Relaxed structures from a DFT study of Cl on O's site next to a vacancy of Al in Al2O3 (R-3c)

They can include metastable forms and reference structures, such as a clean host or a free molecule. Learned potentials proposed many of the starting structures, and made any amorphous part.

A periodic cell (Al75ClO113), relaxed in HSE06:
189
Lattice="4.7529 10.9763 -4.3267 7.1293 -9.6043 -4.3267 -11.8822 -1.372 -4.3267" pbc="T T T"
O 1.644 0.138 -11.951
O -0.723 -1.484 -11.908
O -0.869 1.383 -11.929
Al 0.001 0.017 -11.077
Al 0.004 -2.73 -10.584
Al -2.376 1.385 -10.58
Al 2.369 1.39 -10.561
O 3.1 -2.845 -9.755
O 0.737 -1.245 -9.76
O -1.611 -5.312 -9.706
O -3.813 -4.088 -9.732
O 0.927 -4.102 -9.739
O -1.643 -2.831 -9.742
O -4.031 -1.255 -9.747
O 5.48 -1.26 -9.737
O -1.451 0.014 -9.75
O 3.293 0.008 -9.745
O -4.033 1.26 -9.732
O 0.733 1.265 -9.733
O 5.48 1.259 -9.728
O -1.648 2.857 -9.716
O 3.107 2.858 -9.728
O -3.837 4.119 -9.72
O 0.924 4.112 -9.72
O -1.654 5.384 -9.704
O -3.936 -6.839 -9.498
Al 0.03 -5.463 -8.873
Al -2.381 -1.352 -8.911
Al 2.38 -1.373 -8.91
Al 7.131 -1.389 -8.897
Al -4.75 2.743 -8.886
Al -0.003 2.743 -8.88
Al 4.763 2.746 -8.89
Al -2.383 6.866 -8.887
Al -4.756 -5.412 -8.847
Al -4.804 -8.095 -8.452
Al -2.363 -4.088 -8.387
Al 2.385 -4.114 -8.414
Al -4.756 0.012 -8.417
Al -0.005 -0.002 -8.428
Al 4.759 -0.007 -8.409
Al 9.509 0 -8.425
Al -2.375 4.119 -8.394
Al 2.376 4.116 -8.412
Al -4.757 8.234 -8.428
O -0.897 -9.585 -7.56
O -3.109 -8.359 -7.587
O -0.733 -6.739 -7.569
O 1.457 -5.491 -7.571
O -5.489 -4.198 -7.561
O -0.714 -4.221 -7.566
O 3.979 -4.201 -7.584
O -3.116 -2.616 -7.576
O 1.641 -2.629 -7.59
O 6.412 -2.616 -7.575
O -5.681 -1.361 -7.573
O -0.924 -1.379 -7.601
O 3.835 -1.382 -7.584
O 8.591 -1.378 -7.58
O -3.115 -0.107 -7.597
O 1.647 -0.119 -7.587
O 6.406 -0.105 -7.574
O -5.502 1.488 -7.572
O -0.719 1.479 -7.571
O 4.019 1.484 -7.56
O 8.795 1.483 -7.571
O -3.303 2.741 -7.568
O 1.459 2.742 -7.559
O 6.204 2.742 -7.563
O -5.488 4.004 -7.563
O -7.862 5.592 -7.571
O -3.112 5.606 -7.574
O 1.64 5.584 -7.552
O -5.678 6.864 -7.586
O -0.927 6.874 -7.571
O -3.114 8.13 -7.576
O -5.494 -6.695 -7.501
O -3.279 -5.414 -7.49
O -0.716 4.001 -7.549
O 4.014 3.991 -7.541
O 8.77 3.994 -7.521
Al 2.361 1.359 -6.775
Al -7.136 -6.858 -6.708
Al -2.39 -6.847 -6.733
Al 2.418 -6.842 -6.716
Al 4.755 -2.787 -6.741
Al -4.761 -2.735 -6.722
Al -0.002 -2.741 -6.743
Al 9.509 -2.72 -6.72
Al -7.151 1.372 -6.73
Al -2.38 1.361 -6.724
Al 7.14 1.375 -6.737
Al -4.75 5.493 -6.725
Al -0.017 5.503 -6.722
Al 4.77 5.488 -6.741
Al -2.372 9.602 -6.723
Al 4.916 -5.575 -6.257
Al -7.131 -1.376 -6.251
Al -2.393 -1.392 -6.277
Al 2.381 -1.411 -6.279
Al 7.127 -1.368 -6.262
Al -2.379 6.86 -6.252
Al 2.372 6.876 -6.273
Al 7.133 6.85 -6.257
Al 2.379 -9.602 -6.248
Al -4.758 -5.48 -6.218
Al 0.007 -5.498 -6.241
Al -4.746 2.745 -6.238
Al -0.005 2.727 -6.224
Al 4.751 2.735 -6.239
Al -9.53 2.855 -6.072
O -1.677 0.072 -5.48
O 3.146 0.071 -5.456
O 3.111 -8.137 -5.392
O 0.926 -6.863 -5.399
O -1.641 -5.61 -5.391
O 3.139 -5.62 -5.407
O -8.785 -4.001 -5.413
O -4.038 -3.997 -5.387
O 0.742 -4.022 -5.41
O 5.492 -3.995 -5.392
O -1.462 -2.768 -5.436
O 3.299 -2.751 -5.407
O -6.218 -2.74 -5.409
O -8.767 -1.478 -5.408
O -4.038 -1.487 -5.416
O 0.723 -1.51 -5.441
O 5.491 -1.492 -5.415
O -6.413 0.121 -5.411
O 0.937 1.33 -5.406
O -8.579 1.401 -5.395
O -3.84 1.367 -5.411
O 5.665 1.37 -5.403
O -6.41 2.648 -5.412
O -1.647 2.612 -5.407
O -4.021 4.23 -5.409
O 5.462 4.225 -5.387
O -1.445 5.495 -5.45
O 3.329 5.536 -5.424
O 0.745 6.718 -5.395
O 5.489 6.75 -5.409
O 3.099 8.332 -5.408
O 0.918 9.591 -5.412
O 5.666 -6.863 -5.28
O 3.064 2.619 -5.338
O 0.769 4.16 -5.327
Al 4.783 -8.23 -4.568
Al -2.381 -4.121 -4.578
Al 2.405 -4.148 -4.584
Al -0.068 -0.057 -4.618
Al -4.75 0.001 -4.567
Al 4.797 -0.032 -4.574
Al 2.455 4.225 -4.65
Al 4.751 8.241 -4.58
Al -9.399 0.008 -4.51
Al -2.359 4.13 -4.534
Al 2.418 1.161 -4.193
Al 2.402 -6.872 -4.086
Al 0.016 -2.801 -4.106
Al 4.747 -2.758 -4.096
Al -4.763 -2.74 -4.088
Al -7.093 1.403 -4.074
Al -2.362 1.366 -4.065
Al 4.773 5.501 -4.076
Al -0.027 5.456 -4.046
O -0.926 -4.146 -3.261
O -0.748 -1.394 -3.261
O 4.03 -1.266 -3.252
O 1.465 -0.117 -3.309
O -3.324 -0.025 -3.253
O -0.807 1.003 -3.317
O -1.011 4.224 -3.287
O 1.657 -5.397 -3.241
O 3.834 -4.121 -3.234
O -3.116 -2.872 -3.247
O 1.656 -2.891 -3.25
O -5.493 -1.259 -3.248
O 3.991 1.248 -3.247
O -5.471 1.273 -3.236
O -3.092 2.834 -3.236
O 3.749 4.083 -3.245
O 1.65 5.298 -3.21
Cl 1.065 2.475 -2.708
Al -2.397 -1.387 -2.42
Al 2.38 -1.412 -2.41
Al -0.074 -0.082 -2.058
O 0.915 1.527 -1.351
O 0.91 -1.352 -1.102
O -1.639 -0.135 -1.085

A periodic cell (Al75ClO113, charge -1, net moment 1 μB), relaxed in HSE06:
189
Lattice="4.7529 10.9763 -4.3267 7.1293 -9.6043 -4.3267 -11.8822 -1.372 -4.3267" pbc="T T T"
O -0.723 -1.472 -11.899
O 1.638 0.12 -11.91
O -0.926 1.377 -11.907
Al 0.003 0.017 -11.049
Al -0.008 -2.727 -10.586
Al -2.377 1.382 -10.573
Al 2.427 1.422 -10.499
O -1.637 -5.364 -9.765
O -3.837 -4.091 -9.783
O 0.93 -4.096 -9.748
O 3.108 -2.864 -9.735
O -1.642 -2.849 -9.735
O -4.021 -1.254 -9.741
O 0.733 -1.261 -9.738
O 5.486 -1.27 -9.738
O -1.455 0.001 -9.74
O 3.307 -0.023 -9.735
O 5.49 1.247 -9.729
O -4.022 1.263 -9.734
O 0.73 1.251 -9.733
O -1.657 2.844 -9.721
O -3.833 4.115 -9.731
O -1.63 5.362 -9.742
O 3.142 2.732 -9.571
O 0.86 4.099 -9.627
Al -4.742 -5.441 -8.866
Al 0.019 -5.436 -8.944
Al -2.374 -1.373 -8.895
Al 2.38 -1.378 -8.895
Al 7.133 -1.373 -8.897
Al -4.747 2.745 -8.893
Al 0.008 2.75 -8.871
Al 4.758 2.734 -8.854
Al -2.355 6.833 -8.912
Al 2.383 4.116 -8.589
Al -4.817 -8.207 -8.456
Al -2.4 -4.125 -8.384
Al 2.372 -4.12 -8.406
Al -4.75 -0.008 -8.414
Al 0.006 0.007 -8.414
Al 4.756 -0.005 -8.405
Al 9.509 0.003 -8.413
Al -2.364 4.111 -8.415
Al -4.738 8.21 -8.422
O -0.912 -9.675 -7.606
O -3.18 -8.551 -7.602
O -5.485 -6.761 -7.579
O 1.397 -5.507 -7.58
O -3.404 -5.355 -7.625
O -5.543 -4.194 -7.59
O -0.724 -4.218 -7.566
O 4.013 -4.232 -7.568
O -3.1 -2.605 -7.577
O 1.646 -2.636 -7.572
O 6.396 -2.631 -7.582
O -5.669 -1.386 -7.58
O -0.916 -1.362 -7.574
O 3.83 -1.383 -7.575
O 8.589 -1.363 -7.582
O -3.105 -0.103 -7.573
O 1.655 -0.113 -7.574
O 6.41 -0.112 -7.575
O -5.48 1.48 -7.572
O -0.734 1.474 -7.566
O 8.778 1.488 -7.574
O -3.305 2.744 -7.565
O 6.226 2.744 -7.568
O -5.486 4.004 -7.558
O 8.779 4.014 -7.573
O -7.856 5.61 -7.572
O -3.105 5.59 -7.571
O -5.67 6.866 -7.572
O -0.922 6.85 -7.569
O -3.103 8.102 -7.573
Cl -1.141 -6.896 -7.495
O 4.065 1.444 -7.508
O 1.442 2.74 -7.541
O -0.761 3.992 -7.521
O 4.04 3.99 -7.539
O 1.654 5.614 -7.54
Al -7.137 1.366 -6.778
Al 2.343 -6.858 -6.729
Al -7.104 -6.841 -6.717
Al -4.751 -2.789 -6.742
Al -0.004 -2.726 -6.726
Al 4.757 -2.745 -6.73
Al 9.497 -2.737 -6.725
Al -2.374 1.374 -6.73
Al 2.382 1.39 -6.745
Al 7.131 1.375 -6.727
Al -4.747 5.491 -6.733
Al 0.018 5.475 -6.742
Al 4.734 5.484 -6.737
Al -2.372 9.576 -6.723
Al -4.597 -5.573 -6.26
Al 4.744 -5.484 -6.252
Al -7.112 -1.406 -6.283
Al -2.379 -1.374 -6.254
Al 2.378 -1.364 -6.251
Al 7.127 -1.363 -6.262
Al -9.508 2.741 -6.251
Al -4.756 2.737 -6.251
Al 0.009 2.747 -6.251
Al -2.369 6.847 -6.256
Al 2.37 -9.611 -6.247
Al 4.748 2.752 -6.243
Al 2.374 6.853 -6.243
Al 7.127 6.851 -6.246
Al -0.052 -5.418 -6.115
O -8.583 1.305 -5.464
O 3.094 -8.119 -5.414
O 0.916 -6.852 -5.404
O 5.657 -6.866 -5.421
O 3.092 -5.593 -5.414
O 7.862 -5.615 -5.396
O -8.773 -4.016 -5.409
O -4.022 -3.997 -5.4
O 0.75 -3.964 -5.39
O 5.479 -4.005 -5.417
O -6.209 -2.75 -5.406
O -1.447 -2.722 -5.396
O 3.296 -2.741 -5.409
O -8.766 -1.515 -5.43
O -4.017 -1.493 -5.412
O 0.731 -1.469 -5.408
O 5.472 -1.473 -5.433
O -6.363 0.071 -5.444
O -1.655 0.112 -5.408
O 3.099 0.109 -5.405
O -3.835 1.368 -5.407
O 0.917 1.37 -5.399
O 5.685 1.379 -5.399
O -6.417 2.613 -5.406
O -1.653 2.627 -5.398
O 3.105 2.629 -5.391
O -4.038 4.221 -5.398
O 0.722 4.229 -5.391
O 5.488 4.229 -5.393
O -1.461 5.487 -5.398
O 3.302 5.492 -5.39
O 5.49 6.748 -5.393
O 0.726 6.751 -5.398
O 3.099 8.354 -5.396
O 0.92 9.609 -5.409
O -1.572 -5.496 -5.229
Al 4.735 -8.236 -4.565
Al 2.387 -4.107 -4.554
Al -9.499 -0.061 -4.623
Al -4.709 -0.031 -4.569
Al -0.005 0.006 -4.572
Al 4.754 0 -4.585
Al -2.379 4.115 -4.568
Al 2.372 4.118 -4.572
Al 4.751 8.232 -4.57
Al -2.381 -4.1 -4.528
Al -7.065 1.205 -4.181
Al 2.374 -6.852 -4.082
Al -4.753 -2.763 -4.096
Al -0.001 -2.732 -4.072
Al 4.744 -2.742 -4.091
Al -2.379 1.38 -4.087
Al 2.374 1.367 -4.099
Al -0.002 5.49 -4.09
Al 4.753 5.494 -4.091
O 4.015 -1.259 -3.258
O -5.483 1.241 -3.256
O 4.031 1.248 -3.261
O -0.735 1.264 -3.251
O 1.642 -5.371 -3.243
O -0.903 -4.059 -3.174
O 3.823 -4.119 -3.247
O -3.11 -2.84 -3.236
O 1.652 -2.85 -3.239
O -5.475 -1.271 -3.249
O -0.73 -1.248 -3.239
O -3.294 0.001 -3.245
O 1.454 -0.001 -3.245
O -3.124 2.857 -3.244
O 1.648 2.854 -3.25
O -0.928 4.114 -3.242
O 3.831 4.117 -3.247
O 1.646 5.373 -3.243
Al -2.38 -1.373 -2.397
Al 2.376 -1.377 -2.412
Al 0.003 2.742 -2.42
Al -0.008 -0.006 -1.932
O 0.923 -1.374 -1.083
O -1.654 -0.107 -1.083
O 0.718 1.471 -1.109

A periodic cell (Al75ClO113, charge -2), relaxed in HSE06:
189
Lattice="4.7529 10.9763 -4.3267 7.1293 -9.6043 -4.3267 -11.8822 -1.372 -4.3267" pbc="T T T"
O -0.724 -1.481 -11.9
O -0.935 1.37 -11.866
O 1.687 0.079 -11.833
Al 0.003 0.02 -11.073
Al 0.002 -2.733 -10.586
Al -2.368 1.375 -10.578
Al 2.37 1.381 -10.571
O 3.094 -2.842 -9.758
O -1.623 -5.332 -9.715
O -3.824 -4.09 -9.72
O 0.921 -4.109 -9.737
O -1.646 -2.839 -9.737
O -4.033 -1.26 -9.736
O 0.722 -1.262 -9.733
O 5.481 -1.256 -9.739
O -1.46 -0.001 -9.727
O 3.308 0.007 -9.725
O -4.031 1.256 -9.725
O 0.728 1.259 -9.717
O 5.486 1.26 -9.734
O -1.655 2.858 -9.718
O 3.112 2.855 -9.72
O -3.837 4.118 -9.724
O 0.925 4.118 -9.716
O -1.652 5.381 -9.723
O -3.944 -6.858 -9.552
Al -4.759 -5.466 -8.853
Al 0.014 -5.478 -8.88
Al -2.382 -1.363 -8.897
Al 2.375 -1.37 -8.906
Al 7.132 -1.373 -8.896
Al -4.753 2.745 -8.89
Al -0.006 2.745 -8.888
Al 4.76 2.742 -8.894
Al -2.377 6.862 -8.895
Al -4.745 -8.227 -8.595
Al -2.374 -4.102 -8.399
Al 2.371 -4.113 -8.417
Al -4.754 0.01 -8.412
Al -0.007 -0.003 -8.421
Al 4.754 -0.009 -8.414
Al 9.509 0.009 -8.426
Al -2.378 4.116 -8.412
Al 2.377 4.119 -8.416
Al -4.759 8.238 -8.415
O -0.904 -9.602 -7.566
O -0.732 -6.743 -7.569
O 1.451 -5.491 -7.574
O -5.488 -4.21 -7.562
O -0.719 -4.222 -7.568
O 3.962 -4.192 -7.588
O -3.111 -2.621 -7.571
O 1.636 -2.631 -7.582
O 6.404 -2.602 -7.576
O -5.67 -1.371 -7.572
O -0.925 -1.378 -7.583
O 3.834 -1.384 -7.579
O 8.587 -1.357 -7.571
O -3.115 -0.109 -7.582
O 1.654 -0.123 -7.59
O 6.397 -0.102 -7.571
O -5.498 1.487 -7.571
O -0.73 1.482 -7.575
O 4.025 1.478 -7.574
O 8.769 1.474 -7.564
O -3.305 2.742 -7.569
O 1.456 2.746 -7.575
O 6.201 2.742 -7.566
O -5.487 4.006 -7.569
O -0.729 4.003 -7.572
O 4.022 3.999 -7.561
O -7.856 5.605 -7.571
O -3.111 5.603 -7.581
O 1.646 5.603 -7.573
O -5.675 6.855 -7.578
O -0.92 6.87 -7.581
O -3.101 8.121 -7.574
O -3.088 -8.353 -7.537
O -5.473 -6.729 -7.536
O -3.277 -5.428 -7.499
O 8.741 3.992 -7.516
Al 2.364 1.367 -6.77
Al -7.111 -6.875 -6.74
Al -2.394 -6.862 -6.736
Al 2.41 -6.844 -6.721
Al 4.751 -2.788 -6.741
Al -4.757 -2.744 -6.721
Al -0.004 -2.742 -6.729
Al 9.505 -2.718 -6.728
Al -7.158 1.379 -6.73
Al -2.376 1.366 -6.712
Al 7.132 1.373 -6.729
Al -4.75 5.49 -6.73
Al -0.01 5.491 -6.723
Al 4.76 5.486 -6.733
Al -2.376 9.608 -6.728
Al 2.386 -9.605 -6.251
Al 4.915 -5.577 -6.264
Al -2.384 -1.382 -6.261
Al 2.376 -1.4 -6.27
Al 7.125 -1.373 -6.255
Al 4.751 2.737 -6.252
Al -2.38 6.868 -6.261
Al 2.37 6.874 -6.261
Al 7.138 6.851 -6.258
Al -4.756 -5.497 -6.241
Al 0.001 -5.497 -6.247
Al -7.138 -1.374 -6.246
Al -4.75 2.744 -6.243
Al -0.001 2.731 -6.232
Al -9.551 2.817 -6.118
O -1.67 0.084 -5.459
O 0.934 1.306 -5.463
O -1.462 5.513 -5.457
O 3.096 -8.134 -5.393
O 0.92 -6.862 -5.404
O -1.64 -5.606 -5.396
O 3.122 -5.614 -5.413
O -8.776 -4.011 -5.41
O -4.035 -3.998 -5.396
O 0.736 -4.02 -5.409
O 5.483 -3.994 -5.399
O -1.462 -2.767 -5.431
O -6.212 -2.74 -5.409
O 3.295 -2.748 -5.405
O -8.764 -1.489 -5.396
O -4.033 -1.484 -5.411
O 0.728 -1.506 -5.425
O 5.488 -1.49 -5.409
O -6.403 0.116 -5.413
O 3.147 0.072 -5.445
O -8.578 1.386 -5.397
O -3.838 1.373 -5.412
O 5.672 1.369 -5.407
O -6.406 2.643 -5.411
O -1.646 2.627 -5.411
O 3.101 2.616 -5.412
O -4.026 4.233 -5.415
O 0.743 4.244 -5.437
O 5.474 4.224 -5.402
O 3.309 5.505 -5.42
O 5.484 6.746 -5.41
O 0.732 6.754 -5.409
O 3.102 8.333 -5.403
O 0.917 9.597 -5.411
O 5.606 -6.864 -5.279
Al -2.379 -4.119 -4.571
Al 2.399 -4.143 -4.583
Al -4.746 0.01 -4.564
Al 4.792 -0.027 -4.565
Al 2.404 4.162 -4.607
Al 4.758 8.25 -4.586
Al 4.763 -8.23 -4.547
Al -9.504 -0.005 -4.532
Al -0.052 -0.044 -4.548
Al -2.36 4.147 -4.541
Al 2.426 1.203 -4.183
Al 2.391 -6.866 -4.09
Al 0.015 -2.777 -4.089
Al 4.75 -2.758 -4.093
Al -4.751 -2.739 -4.084
Al -7.125 1.378 -4.083
Al -2.338 1.378 -4.05
Al -0.018 5.48 -4.057
Al 4.754 5.497 -4.08
O -0.921 -4.139 -3.253
O -0.728 -1.361 -3.263
O 1.477 -0.069 -3.279
O -3.318 -0.012 -3.251
O -0.787 1.062 -3.294
O 4.025 1.244 -3.258
O 3.8 4.116 -3.251
O -1.024 4.259 -3.297
O 1.65 -5.391 -3.243
O 3.837 -4.129 -3.242
O -3.102 -2.855 -3.247
O 1.662 -2.886 -3.247
O -5.488 -1.26 -3.248
O 4.027 -1.27 -3.244
O -5.48 1.271 -3.243
Cl 1.294 2.746 -3.167
O -3.101 2.846 -3.245
O 1.658 5.406 -3.238
Al -2.343 -1.359 -2.417
Al 2.357 -1.391 -2.392
Al -0.004 0.141 -1.927
O 0.924 -1.368 -1.089
O -1.66 -0.128 -1.073
O 0.767 1.378 -0.918

A periodic cell (Al75ClO113), relaxed in DD-r2SCAN (32.2% exact exchange):
189
Lattice="4.7188 10.8976 -4.2966 7.0782 -9.5354 -4.2966 -11.797 -1.3622 -4.2966" pbc="T T T"
O 1.631 0.136 -11.866
O -0.719 -1.473 -11.823
O -0.863 1.372 -11.844
Al 0 0.016 -10.997
Al 0.003 -2.711 -10.509
Al -2.359 1.375 -10.506
Al 2.352 1.379 -10.486
O -3.787 -4.058 -9.662
O 0.919 -4.073 -9.67
O -1.632 -2.81 -9.672
O 3.078 -2.824 -9.685
O 5.441 -1.252 -9.667
O -4.003 -1.246 -9.677
O 0.731 -1.237 -9.69
O -1.442 0.013 -9.68
O 3.268 0.008 -9.675
O -4.004 1.252 -9.663
O 0.727 1.257 -9.663
O 5.44 1.25 -9.658
O 3.084 2.837 -9.659
O -3.811 4.089 -9.651
O 0.916 4.083 -9.651
O -1.599 -5.274 -9.637
O -1.636 2.835 -9.647
O -1.643 5.346 -9.635
O -3.907 -6.789 -9.43
Al -4.723 -5.374 -8.783
Al 0.029 -5.424 -8.808
Al 2.362 -1.364 -8.845
Al 7.079 -1.379 -8.832
Al -2.365 -1.343 -8.846
Al -4.717 2.723 -8.822
Al -0.004 2.723 -8.816
Al 4.728 2.726 -8.825
Al -2.367 6.816 -8.822
Al -4.77 -8.037 -8.392
Al 2.368 -4.086 -8.354
Al -4.723 0.011 -8.358
Al -0.005 -0.003 -8.368
Al 9.44 -0.001 -8.365
Al 2.358 4.086 -8.352
Al -4.724 8.175 -8.368
Al -2.348 -4.058 -8.328
Al 4.724 -0.007 -8.349
Al -2.358 4.089 -8.334
O -0.891 -9.517 -7.505
O -3.088 -8.298 -7.533
O -0.729 -6.692 -7.515
O 1.446 -5.452 -7.517
O -5.451 -4.167 -7.506
O -0.71 -4.191 -7.511
O 3.95 -4.171 -7.529
O -3.095 -2.598 -7.521
O 1.628 -2.612 -7.535
O 6.364 -2.598 -7.52
O -5.64 -1.352 -7.518
O -0.917 -1.369 -7.546
O 3.807 -1.372 -7.529
O 8.529 -1.367 -7.525
O -3.094 -0.106 -7.542
O 1.634 -0.118 -7.532
O 6.359 -0.103 -7.519
O -5.463 1.476 -7.518
O -0.716 1.468 -7.516
O 3.989 1.473 -7.506
O 8.73 1.471 -7.517
O -3.28 2.721 -7.513
O 1.449 2.722 -7.505
O 6.159 2.722 -7.508
O -5.45 3.976 -7.508
O -0.713 3.972 -7.495
O 3.984 3.964 -7.487
O 8.707 3.966 -7.469
O 1.627 5.543 -7.498
O -7.806 5.551 -7.517
O -3.091 5.565 -7.519
O -5.637 6.815 -7.531
O -0.92 6.824 -7.516
O -3.092 8.073 -7.521
O -5.455 -6.648 -7.448
O -3.256 -5.376 -7.437
Al -7.085 -6.809 -6.659
Al -2.373 -6.798 -6.683
Al 2.399 -6.793 -6.667
Al 4.721 -2.766 -6.691
Al -4.727 -2.715 -6.673
Al -0.003 -2.722 -6.693
Al 9.439 -2.701 -6.671
Al 2.343 1.348 -6.725
Al -7.099 1.362 -6.681
Al -2.363 1.351 -6.674
Al 7.088 1.365 -6.687
Al 4.735 5.449 -6.692
Al -4.717 5.454 -6.675
Al -0.017 5.462 -6.671
Al -2.356 9.533 -6.673
Al 2.361 -9.533 -6.204
Al 0.006 -5.458 -6.196
Al 4.879 -5.535 -6.212
Al -4.725 -5.441 -6.174
Al -7.081 -1.366 -6.207
Al -2.376 -1.382 -6.231
Al 2.363 -1.401 -6.234
Al 7.075 -1.358 -6.217
Al -4.713 2.725 -6.193
Al -0.006 2.706 -6.179
Al 4.715 2.715 -6.195
Al -2.363 6.811 -6.207
Al 2.355 6.827 -6.228
Al 7.082 6.801 -6.213
Al -9.461 2.836 -6.03
O 3.089 -8.079 -5.353
O 0.918 -6.814 -5.36
O -1.63 -5.569 -5.352
O 3.116 -5.579 -5.367
O -8.722 -3.973 -5.373
O 0.737 -3.994 -5.371
O 5.451 -3.967 -5.352
O -6.175 -2.72 -5.369
O -1.453 -2.748 -5.396
O 3.273 -2.731 -5.367
O -8.706 -1.466 -5.369
O -4.01 -1.476 -5.376
O 0.717 -1.499 -5.4
O 5.451 -1.481 -5.375
O -6.367 0.119 -5.372
O -1.666 0.071 -5.439
O 3.122 0.07 -5.415
O 0.928 1.319 -5.367
O -8.519 1.39 -5.355
O -3.815 1.357 -5.372
O 5.623 1.36 -5.363
O -6.364 2.629 -5.373
O -1.636 2.594 -5.368
O -3.993 4.199 -5.37
O -1.436 5.455 -5.409
O 3.304 5.497 -5.385
O 0.739 6.671 -5.355
O 5.45 6.703 -5.369
O 3.077 8.271 -5.368
O 0.909 9.522 -5.373
O -4.01 -3.969 -5.348
O 3.041 2.601 -5.298
O 0.763 4.13 -5.29
O 5.423 4.193 -5.348
O 5.625 -6.815 -5.245
Al -0.069 -0.056 -4.582
Al 2.436 4.196 -4.616
Al 4.748 -8.172 -4.534
Al -2.364 -4.092 -4.543
Al 2.387 -4.118 -4.55
Al -9.334 0.008 -4.475
Al -4.717 0.001 -4.532
Al 4.761 -0.031 -4.539
Al -2.343 4.099 -4.5
Al 4.716 8.181 -4.545
Al 2.4 1.153 -4.163
Al 2.384 -6.823 -4.057
Al 0.015 -2.781 -4.077
Al -4.73 -2.721 -4.058
Al 4.712 -2.739 -4.066
Al -7.044 1.392 -4.044
Al -2.346 1.356 -4.035
Al -0.027 5.418 -4.016
Al 4.738 5.461 -4.047
O 1.454 -0.116 -3.284
O -0.804 0.996 -3.29
O -1.004 4.194 -3.261
O 1.645 -5.359 -3.216
O -0.919 -4.116 -3.236
O 3.807 -4.092 -3.21
O -3.095 -2.851 -3.222
O 1.643 -2.869 -3.225
O -0.744 -1.384 -3.236
O -5.455 -1.251 -3.224
O 3.999 -1.258 -3.227
O -3.301 -0.025 -3.229
O 3.96 1.239 -3.222
O -5.433 1.264 -3.212
O -3.072 2.814 -3.213
O 3.722 4.054 -3.221
O 1.639 5.263 -3.187
Cl 1.06 2.457 -2.689
Al -2.381 -1.378 -2.401
Al 2.362 -1.402 -2.391
Al -0.075 -0.081 -2.04
O 0.909 1.519 -1.345
O 0.902 -1.342 -1.092
O -1.628 -0.134 -1.075
